Calculated properties

gas-phase dissociation HfCp2H2 → HfCpH2 + Cp by r2SCAN-D4//ωB97X-D3(BJ) (remark: not checked against measurements) → bond dissociation energy at 0 K 4.72 eV
bare Ru(0001), reaction [C2H3O2]* + Hf(OtBu)4 → OtBu* + [C2H3O2]Hf(OtBu)3* (Hf(OtBu)4 = tetrakis(tert-butoxo)hafnium) at a full inhibitor layer of acetic acid (bound by AcOH → C2H3O2* + ½ H2; 7.6 per nm²), less one molecule per cell,, 1.57 nm² cell, gas at 10 Pa by transition-state theory on rev-vdW-DF2//r2SCAN+rVV10 (remark: not checked against measurements; from a constrained structure, not a true saddle; its electronic state is in doubt; with estimated vibrations) → lg(k/s⁻¹) for the reaction starting from the adsorbed state, 250 °C -37.8
amorphous InGaZnO4 of low density (4.75 g/cm³), Ga atom (bonded to 4 O; 3.61 Å from the defect) at an O vacancy (charge 0; the missing O was bonded to 1 In and 2 Zn; nearest metals In at 2.0 Å, Zn at 2.2 Å, Zn at 2.6 Å, Ga at 3.1 Å and Ga at 3.3 Å) by HSE06 on r2SCAN geometries (remark: such values missed their lab check; a learned potential made the glass; includes a lasting rearrangement of the glass) → ⁷¹Ga quadrupolar coupling constant C_Q 20.0 MHz
monoclinic Hf<sub>0.5</sub>Zr<sub>0.5</sub>O<sub>2</sub>, space group P21/c, doped with aluminum (12.5% of cation sites) and containing 3.12% compensating oxygen vacancies, epitaxially strained to the (001) plane of the polar phase at 0% biaxial strain, in its own lowest-energy orientation, single Hf<sub>14</sub>Zr<sub>14</sub>Al<sub>4</sub>O<sub>62</sub> SQS by r2SCAN+rVV10 (remark: not checked against measurements) → calculated band gap (counting any defect levels) 4.29 eV
In-doped Si<sub>3</sub>Ge (P-4m2, 2.08% of Ge sites substituted, 2.5×10²⁰ cm⁻³), non-SOC calculation, ordered alloy host at its undoped r2SCAN lattice constants, periodic neutral impurity array by LAK on r2SCAN geometries (remark: the same calculation in HSE06 missed its lab check) → calculated doping-induced band gap change between the host-like band edges -0.090 eV
electron-impact cracking of FeCl<sub>2</sub>(CO)<sub>2</sub> gas to FeCl(CO)<sub>2</sub>⁺ + Cl + 2e⁻ by PBE0-D3(BJ)//ωB97X-D3(BJ) (remark: not checked against measurements) → reaction threshold energy from thermochemistry at 0 K 11.15 eV
reaction Ti(CH3CH(CH2)CH3)Br3* → Ti(CH3C(CH2)CH3)Br3* + H* on Al-terminated γ-TiAl(110) by harmonic transition-state theory on optB88-vdW//rev-vdW-DF2 (remark: the same calculation in rev-vdW-DF2 missed its lab check on barriers; further bonds break past the saddle) → log10 of the forward rate constant in s⁻¹ at 200 °C 5.4, log10 of the forward rate constant in s⁻¹ at 300 °C 6.7, log10 of the forward rate constant in s⁻¹ at 400 °C 7.7, log10 k<sub>b</sub> (s⁻¹ per site, unit coverages) at 300 °C 7.5
solution-phase reaction NH<sub>3</sub> + Ge(OH)<sub>2</sub>(SiH<sub>3</sub>)<sub>2</sub> → Ge(OH)<sub>2</sub>(NH<sub>2</sub>)(SiH<sub>3</sub>) + SiH<sub>4</sub> (solvent: water), undissociated species, c = 1 mol/L, pure H2O as implicit solvent only by ωB97M-V/C-PCM//B3LYP-D4 (remark: checked against only a few measurements) → ΔG of reaction (25 °C) -12.5 kJ/mol
amorphous In-Zn oxide (In:Zn = 1:1), O atom (neighbours In at 2.15 Å (which has 5 O), In at 2.21 Å (6 O), In at 2.26 Å (6 O), In at 2.45 Å (5 O)), defect-free, quenched sample 2 by HSE06 ΔSCF on r2SCAN geometries (remark: not checked against measurements; a learned potential made the glass) → E<sub>B</sub>(O 1s) − ⟨E<sub>B</sub>(O 1s, defect-free film)⟩ -0.18 eV
a 3-atom Ta cluster on α-cristobalite SiO2(101) with 4.9 single silanols per nm², lowest flat-lying form by r2SCAN+rVV10 (remark: may include a change of the surface itself) → shortest Ta-Ta distance in the cluster 2.39 Å, distance to the nearest surface O atom 2.14 Å, Σq_Bader over the cluster atoms 1.14 e, cluster-projected net spin moment, Hirshfeld scheme 2.8 μB, cluster–support adhesion energy, E<sub>adh</sub> (gas-phase cluster fixed in the adsorbed geometry as reference, positive for binding) 3.15 eV
rs-GaN with 8.33 cation% Zn and 8.33 cation% Si, fully relaxed, single Ga<sub>40</sub>Zn<sub>4</sub>Si<sub>4</sub>N<sub>48</sub> SQS by DFT-LDA (remark: not checked against measurements) → lattice parameter a 4.167 Å
adsorbed CH<sub>3</sub>CHNCH<sub>3</sub> on Al-terminated θ-CuAl<sub>2</sub>(001) by optB88-vdW//rev-vdW-DF2 (remark: the same calculation in rev-vdW-DF2 missed its lab check) → adsorption energy, with more negative values meaning stronger binding -2.24 eV, formation energy (gas-phase references: CH<sub>4</sub>, NH<sub>3</sub>, H<sub>2</sub>) 1.17 eV
intermediate in the gas-phase ligand-exchange reaction MoO<sub>2</sub>Br<sub>2</sub> + BCl<sub>3</sub> → MoO<sub>2</sub>BrCl + BBrCl<sub>2</sub>, singlet, with both the reactant and the product bonds by ωB97M-V//ωB97X-D3(BJ) (remark: not checked against measurements) → enthalpy change from the free reactants at 298 K 40.8 kJ/mol
reaction MoOCl4(g) + 4/3 CH3OH(g) → Mo(s) + 1/3 CO2(g) + CO(g) + 4 HCl(g) + 2/3 H2O(g) by RPBE//rev-vdW-DF2 (remark: this method missed its lab check, putting depositions too far uphill) → electronic energy of reaction 2.36 eV, reaction Gibbs energy at 200 °C with all gaseous species at partial pressures of 1 bar -0.43 eV, reaction Gibbs energy at 300 °C with all gaseous species at partial pressures of 1 bar -0.92 eV, reaction Gibbs energy at 400 °C with all gaseous species at partial pressures of 1 bar -1.41 eV
gas-phase S-loss channel [WSF<sub>2</sub>]⁺ → [WF<sub>2</sub>]⁺ + S by ωB97M-V//ωB97X-D3(BJ) (remark: not checked against measurements) → fragmentation energy at 0 K 5.02 eV
amorphous In-Ga-Zn-O (In:Ga:Zn = 4:2:3), O atom (neighbours Ga at 1.89 Å (which has 4 O), Ga at 2.11 Å (5 O), In at 2.16 Å (5 O), Zn at 2.17 Å (4 O); 1.68 Å from the defect) at an O vacancy (charge +2; the missing O was bonded to 1 In, 1 Ga and 1 Zn; nearest metals Zn at 2.0 Å, Ga at 2.5 Å, In at 2.5 Å, Zn at 3.2 Å and Ga at 3.6 Å) by r2SCAN with half a core hole (remark: such values missed their lab check; a learned potential made the glass) → E<sub>onset</sub>(with defect) − E<sub>onset</sub>(without defect) for the same atom's O K-edge absorption 0.17 eV, shift in the center of gravity of the O K-edge absorption relative to the same atom without the defect -0.06 eV
elementary step WF<sub>6</sub>(ads) + Si(ads) → WF<sub>5</sub>(ads) + SiF(ads) on tetragonal WSi<sub>2</sub>(112) with Si termination by RPBE//rev-vdW-DF2 (remark: this method puts whole depositions too far uphill; the surface itself rearranges) → Δ<sub>r</sub>E for separately adsorbed species -0.40 eV
loss of F⁺ from gas-phase SF<sub>4</sub>⁺ leaving neutral SF<sub>3</sub> by ωB97M-V//ωB97X-D3(BJ) (remark: not checked against measurements) → fragmentation energy at 0 K 9.76 eV
gas-phase dissociative ionization e⁻ + TiCl3(SMe) → TiCl3 + SMe⁺ + 2 e⁻ by CCSD(T)//ωB97X-D3(BJ) (remark: not checked against measurements; some of this molecule's thresholds have a large triples correction) → reaction threshold energy from thermochemistry at 0 K 12.09 eV
aluminium (Fm-3m, #225), (111) cleavage with Os replacing Al atoms at the fracture plane, 3.63 Os atoms/nm² (1 per 4 primitive surface cells), charge-neutral supercell, cleaved between atomic layers 2.30 Å apart by RPBE on rescaled r2SCAN geometries (remark: the same calculation in r2SCAN missed its lab check) → change in relaxed ideal work of fracture per Os atom (energy at the new surface minus that in the bulk, negative if embrittling) 0.46 eV, relative shift of the relaxed separation work from the pure-crystal value 17.1 %
gas-phase reaction Ga(NEtMe)3 → GaH(NEtMe)2 + MeN=CHMe by transition-state theory on r2SCAN-D4//PBE0-D3(BJ) (remark: not checked against measurements) → log10 of the HPL rate constant k∞ in s⁻¹ at 200 °C -3.5, log10 of the HPL rate constant k∞ in s⁻¹ at 300 °C -0.6, log10 of the HPL rate constant k∞ in s⁻¹ at 400 °C 1.4
an adatom of Cl on free-standing monolayer 1T-ZrS2 by dielectric-dependent range-separated hybrid r2SCAN (remark: one charge is never the lowest in HSE06 (negative U); such values missed their lab check) → transition level ε(+/0) measured from the VBM 1.66 eV, transition level ε(+/0) measured down from the CBM 1.20 eV, vacuum-aligned ε(+1/0) -5.85 eV, transition level ε(0/-) measured from the VBM 0.89 eV, transition level ε(0/-) measured down from the CBM 1.97 eV, vacuum-aligned ε(0/-1) -6.62 eV
α-aluminium oxide (R-3c, #167), C–C complex (CAl–CAl), charge -2, atom: O with 3 Al at 1.74 to 1.82 Å, 2.0 Å from the defect by r²SCAN (remark: leaves out electrons in basins with no nucleus) → ground-state Bader charge of O -1.64 e, shift in the QTAIM atomic charge of O from its value in the defect-free crystal 0.03 e
H-covered 4H-SiC(000-1) with bilayer steps, apart from the reacting sites, reaction CH3* + H* → CH2* + H2(g) (elimination from an adsorbed fragment; the group's H leaves with the other site's H, and its C atom bonds to that site) at two neighbouring atoms of a step's edge (Si-CH3 and Si-H), 2.62 nm² surface cell by HSE06-D3(BJ)//r2SCAN+rVV10 (remark: not checked against measurements) → activation energy 4.02 eV, reverse reaction barrier relative to the adsorbed product state 1.27 eV